compound  symmetry  system  functional  result
Fe3SnTe2  No. 194  -  rVV10  elastic stiffness c13 12.10 GPa; elastic stiffness c33 52.04 GPa; elastic stiffness c44 13.88 GPa; maximum local spin moment 2.596 μB; νH 0.312
CTi2  P-3m1  on the lattice of CV2  PBEsol  elastic stiffness c13 166.4 GPa; elastic stiffness c33 406.4 GPa; elastic stiffness c44 65.31 GPa; νH 0.335; longitudinal acoustic velocity (polycrystalline average) 8.637 km s⁻¹; isotropic aggregate VS 4.300 km s⁻¹
CIn2S  No. 115  -  PBEsol  elastic stiffness c13 67.05 GPa; elastic stiffness c33 125.9 GPa; elastic stiffness c44 42.46 GPa; νH 0.311; longitudinal acoustic velocity (polycrystalline average) 4.932 km s⁻¹; isotropic aggregate VS 2.581 km s⁻¹
AlCu2Mo  No. 123  -  HSE06  elastic stiffness c13 144.2 GPa; elastic stiffness c33 198.8 GPa; elastic stiffness c44 146.1 GPa; νH 0.286; longitudinal acoustic velocity (polycrystalline average) 6.035 km s⁻¹; isotropic aggregate VS 3.305 km s⁻¹
CsAgCdSe2  I-4m2  -  PBEsol  elastic stiffness c13 17.39 GPa; elastic stiffness c33 37.63 GPa; elastic stiffness c44 12.14 GPa; median energy of optical transitions 4.646 eV; νH 0.292; longitudinal acoustic velocity (polycrystalline average) 2.752 km s⁻¹
Ni7Pt2  No. 189  -  PBEsol  elastic stiffness c13 144.6 GPa; elastic stiffness c33 389.7 GPa; elastic stiffness c44 27.47 GPa; maximum local spin moment 0.787 μB; νH 0.405; longitudinal acoustic velocity (polycrystalline average) 4.828 km s⁻¹
AlAuSe4Si  No. 82  -  PBEsol  elastic stiffness c13 33.97 GPa; elastic stiffness c33 64.65 GPa; elastic stiffness c44 29.41 GPa; νH 0.272; longitudinal acoustic velocity (polycrystalline average) 3.560 km s⁻¹; isotropic aggregate VS 1.992 km s⁻¹
Al6As5Sb  No. 156  -  r2SCAN  elastic stiffness c13 35.12 GPa; elastic stiffness c33 146.1 GPa; elastic stiffness c44 37.14 GPa; νH 0.253; theoretical Vickers hardness (Hv, empirical model) 6.383 GPa; longitudinal acoustic velocity (polycrystalline average) 5.790 km s⁻¹